First-principles data

When a film of PtGe on InGaAs2(110) is calculated with r²SCAN, the interfacial energy is 0.752 J/m^2.
We ran HSE06 + SOC on InP/CdSe0.625S0.375, pseudomorphic on InP(110) (remark: this method failed a lab check: barrier for electrons) and found that its CBM of CdSe0.625S0.375 relative to InP is -0.261 eV.